Calculated properties

Crystal & Symmetry & Case & Functional & Remark & Substitution energy [eV] \\
\hline
Cu$_3$Ni$_3$Sb$_2$ & P$\bar{4}$m2 & substitutional Bi impurity at the Sb site (Bi$_{\mathrm{Sb}}$) (next to 8 Cu and 4 Ni), 1 out of 8 & DFT (LDA) & doubtful: it includes the strain energy of another functional's geometry & 1.0 \\